compound, space group, system, functional, remark, result
Hf2ZrSSe5, P3m1, "+1.6% biaxial strain in (0001), no Poisson relaxation", PBE+D3(BJ), -, "energy relative to the unstrained cell 5.377 meV/atom; mean in-plane stress, positive in tension 2.181 GPa"
WMoSe2Te2, P-6m2, "-2.25% biaxial strain in (0001), no Poisson relaxation", SevenNet-0+D3(BJ) (machine-learned potential), -, "energy relative to the unstrained cell 15.15 meV/atom; mean in-plane stress, positive in tension -5.121 GPa"
Hf2Ge, I4/mcm, +1% isotropic strain within the (001) plane, DFT (PBE), doubtful, energy relative to the unstrained cell 3.209 meV/atom
CoNi3Si4, Pm, +1.5% biaxial strain in the (010) plane, GFN1-xTB (tight binding), -, "energy relative to the unstrained cell 2.005 meV/atom; mean in-plane stress, positive in tension 1.637 GPa"
Bi3SbTe6, -, "2D sheet, strained +2.4% along both in-plane axes", PET-OMat-S (machine-learned potential), -, "energy relative to the unstrained cell 7.355 meV/atom; mean in-plane stress, positive in tension 1.403 N/m"
15R-ZnS, R3m, [11-20]–[1-100] shear strain: +2.25%, PET-OMat-S+D3(BJ) (machine-learned potential), -, energy relative to the unstrained cell 0.966 meV/atom; shear stress 0.726 GPa
Fe3Co2Ni7, P-4m2, "+2.4% biaxial strain in the (001) plane, other dimensions held", MEAM (force field), -, "energy relative to the unstrained cell 16.11 meV/atom; mean in-plane stress, positive in tension 8.995 GPa"
CsKMoF6, F-43m, +2.4% strain applied along the [111] axis, PET-OMat-S (machine-learned potential), -, "energy relative to the unstrained cell -0.792 meV/atom; uniaxial stress, positive in tension -0.176 GPa"
MgGeN2, P3m1, "-2.25% biaxial strain in (0001), no Poisson relaxation", MACE-MPA-0+D3(BJ) (machine-learned potential), -, "energy relative to the unstrained cell 12.80 meV/atom; mean in-plane stress, positive in tension -7.763 GPa"
CuAu-I ordered In0.5Ga0.5As, P-4m2, "+1.6% biaxial strain in (001), no Poisson relaxation", r2SCAN meta-GGA, -, "energy relative to the unstrained cell 5.525 meV/atom; mean in-plane stress, positive in tension 2.138 GPa"
CrN, I4/mmm, -1.5% isotropic strain within the (001) plane, CHGNet 0.3.0 (machine-learned potential), -, "energy relative to the unstrained cell 2.247 meV/atom; mean in-plane stress, positive in tension -3.188 GPa"
TiGe2O6, C2, +3% uniaxial strain along [001], PET-MAD-S 1.6 (machine-learned potential), -, "energy relative to the unstrained cell 2.374 meV/atom; uniaxial stress, positive in tension 1.641 GPa"
ordered Sc0.5In0.5N, R-3m, +2% isotropic strain within the (10-10) plane, PET-OMAD-S+D3(BJ) (machine-learned potential), -, "energy relative to the unstrained cell 10.66 meV/atom; mean in-plane stress, positive in tension 7.079 GPa"
Fe2CoNi, Pmmm, +2% isotropic strain within the (100) plane, EAM (force field), -, "energy relative to the unstrained cell 7.618 meV/atom; mean in-plane stress, positive in tension 5.229 GPa"
Se, Pmma, -1.5% isotropic strain within the (001) plane, PBE+D3(BJ), doubtful, energy relative to the unstrained cell 3.362 meV/atom
ordered Si0.5Sn0.5, Cm, "+2% biaxial strain in (001), no Poisson relaxation", MACE-MPA-0+D3(BJ) (machine-learned potential), -, "energy relative to the unstrained cell 9.074 meV/atom; mean in-plane stress, positive in tension 2.550 GPa"
In2O3, P3121, -1% biaxial strain in the (11-20) plane, MACE-MPA-0 (machine-learned potential), -, "energy relative to the unstrained cell 1.904 meV/atom; mean in-plane stress, positive in tension -2.438 GPa"
TiReS4, -, "sheet, -0.75% biaxial strain in its plane", CHGNet 0.3.0 (machine-learned potential), -, "energy relative to the unstrained cell 1.546 meV/atom; mean in-plane stress, positive in tension -0.705 N/m"
MgCdSe2, P3m1, "+1.5% biaxial strain in the (11-20) plane, other dimensions held", DFT (PBE), -, "energy relative to the unstrained cell 3.521 meV/atom; mean in-plane stress, positive in tension 1.435 GPa"
PtCu6, R-3m, "-3% biaxial strain in (0001), no Poisson relaxation", PET-OMat-S (machine-learned potential), -, "energy relative to the unstrained cell 28.93 meV/atom; mean in-plane stress, positive in tension -13.59 GPa"
wurtzite AlN, P63mc, -1.5% uniaxial strain along [11-20], PET-OMat-S (machine-learned potential), -, "energy relative to the unstrained cell 2.505 meV/atom; uniaxial stress, positive in tension -5.048 GPa"
Ge2As2Te5, P-3m1, +1.6% isotropic strain within the (0001) plane, rev-vdW-DF2, -, "energy relative to the unstrained cell 3.591 meV/atom; mean in-plane stress, positive in tension 1.295 GPa"
ZrSi5N8, I-4, -1.5% isotropic strain within the (001) plane, PET-OMAD-S (machine-learned potential), -, "energy relative to the unstrained cell 4.405 meV/atom; mean in-plane stress, positive in tension -4.463 GPa"
VAsO5, P-1, +2% isotropic strain within the (001) plane, vdW-DF2, -, "energy relative to the unstrained cell 4.391 meV/atom; mean in-plane stress, positive in tension 2.226 GPa"
SnSiGe2, P3m1, +1.5% uniaxial strain along [11-20], GFN1-xTB (tight binding), -, "energy relative to the unstrained cell 1.042 meV/atom; uniaxial stress, positive in tension 0.842 GPa"
TaNb3N4, P-6m2, +1.5% uniaxial strain along [0001], DFT (PBEsol), -, "energy relative to the unstrained cell 5.366 meV/atom; uniaxial stress, positive in tension 11.12 GPa"
Cd2HgS2Se, P3m1, "+1.6% biaxial strain in the (0001) plane, other dimensions held", PET-MAD-S 1.6 (machine-learned potential), -, "energy relative to the unstrained cell 4.968 meV/atom; mean in-plane stress, positive in tension 1.823 GPa"
Zr4CN3, R-3m, +1.5% biaxial strain in the (10-10) plane, PET-OMAD-S (machine-learned potential), -, "energy relative to the unstrained cell 7.145 meV/atom; mean in-plane stress, positive in tension 6.304 GPa"
In4GaP2As3, Imm2, +1% isotropic strain within the (100) plane, DFT (PBE), -, "energy relative to the unstrained cell 1.828 meV/atom; mean in-plane stress, positive in tension 1.100 GPa"
SnSi2O6, C2, +5.4% shear strain between [001] and [010], DFT (PBE), -, energy relative to the unstrained cell 2.532 meV/atom; shear stress 1.099 GPa
Pb6S5Se, C2/m, "+3% biaxial strain in (100), no Poisson relaxation", PET-OMat-S (machine-learned potential), -, "energy relative to the unstrained cell 16.96 meV/atom; mean in-plane stress, positive in tension 3.089 GPa"
LuIn2Ga, P4/mmm, -0.8% strain applied along the [100] axis, RPBE, doubtful, energy relative to the unstrained cell 0.320 meV/atom